Calculated properties

KRu2P2 (I4/mmm)
functional: r²SCAN
heat of formation: -0.74 eV/atom

Ca3Al2P4 (C2/c), face: (1 0 -1), atoms: as cut
functional: a search for surface states (r2SCAN)
calculated part of the energy gap E_g taken up by surface states: 0.57 eV
calculated intrusion of filled surface bands into the bulk gap: 0.00 eV
calculated in-gap extent of unoccupied surface states below the bulk CBM: 0.57 eV

Ni6Zn2B (Fm-3m)
functional: r2SCAN+rVV10
mean atomic volume: 10.6 Å^3/atom

Ta4AlC3 (P63/mmc), interstitial B
functional: r²SCAN
remark: with one C atom pushed out of its site
change in cell volume induced by one extra boron atom: 6.5 Å^3

Mg2Cr3O8 (P63mc)
functional: r2SCAN+U
site magnetic moment (max.): 1.78 Bohr magnetons
saturation magnetization: 0.52 T
FM stabilisation energy against the most favourable competing order: 1 meV per magnetic atom

Sr3(BO3)As(10-12) (P63/mmc)
functional: r2SCAN+rVV10
remark: about 1.0 eV more on a face of like energy
semilocal electron affinity χ = E_vac − E_C: 0.20 eV
semilocal IP: 2.65 eV

cesium tetramolybdate (P-1)
functional: DD-r2SCANH with spin-orbit coupling
calculated band gap E_g: 5.99 eV

NiZnSb (F-43m)
functional: GGA-PBEsol
mean atomic volume: 16.7 Å^3/atom

nickeline (nickel arsenide), (10-12) facet, no spin
functional: r2SCAN+rVV10
E_vac − E_F: 5.10 eV

Mg8MnSc15O32 (C2/m)
functional: PBE0
mean atomic volume: 11.8 Å^3/atom

β-magnesium silver antimonide(0 0 1) (P4/nmm)
functional: r²SCAN
E_ads(H) from r2SCAN: 0.71 eV
CH3 adsorption energy (r2SCAN): 1.08 eV
atomic hydrogen adsorption energy minus CH3 adsorption energy from the r²SCAN meta-GGA: -0.37 eV

Pr2Ir3Al(20-25) (R-3m)
functional: r²SCAN
E_vac − E_F: 3.37 eV

Ba24Sr7MnO32 (R3m)
functional: r²SCAN
density: 5.69 g/cm³
energy above the lowest-energy combination of other phases: 49 meV atom⁻¹
cohesion energy: 5.17 eV/atom

Ti4SiN3 (P63/mmc)
functional: r2SCAN+rVV10
modulus of rigidity (G): 153 GPa
Young's modulus: 378 GPa

Bi2Al4O9 (Pbam), Fe on Bi's site
functional: r2SCAN, against HSE06's band edges
position of the defect's donor level below E_CBM: 3.28 eV
acceptor transition level relative to the valence band maximum: 2.74 eV
deepest defect level measured from the nearest band edge: 1.35 eV

Cu2Zn(01-11) (P-3m1)
functional: RPA, on RPBE's structures
remark: relaxed again to a volume 10% larger than its try's
OH adsorption energy (RPA): -0.13 eV

SbS (Pbcn)
functional: r2SCAN+D4
density: 4.89 g/cm³
energy above the lowest-energy combination of other phases: 15 meV atom⁻¹

SmCu4Ag (F-43m)
functional: r²SCAN
bulk modulus B_0: 116 GPa

Al2HfO5 (Cmcm), interstitial Cl
functional: the study of a defect (r2SCAN, against HSE06's band edges)
energy of formation of the defect with the Fermi energy at the gap centre, in the growth limit that favours it: 2.41 eV
interstitial formation energy at mid-gap (elemental reference): 1.21 eV

CdBeS2 (I-42d), neutral S vacancy, S-rich
functional: r²SCAN
formation energy E_f: 3.25 eV

ThCr2Si2C (P4/mmm)
functional: r2SCAN+rVV10
remark: the magnetic order is undecided
site magnetic moment (max.): 1.24 Bohr magnetons
saturation magnetization: 0.00 T
modulus of the electron spin polarization P(E_F): 0.00 %
FM stabilisation energy against the most favourable competing order: -1 meV per magnetic atom

Fe2Pt3Al(1 3 2) (Cmmm)
functional: RPBE
adsorption energy of atomic oxygen at the GGA-RPBE level: -0.05 eV

Y2MnIr3 (P63/mmc), point defect Vac_Mn⁰
functional: r²SCAN
change in net spin moment caused by a single vacancy: 2.89 Bohr magnetons

RaCa7Zr12O32 (Cm)
functional: r²SCAN
density: 4.61 g/cm³
energy above the lowest-energy combination of other phases: 77 meV atom⁻¹
cohesion energy: 6.92 eV/atom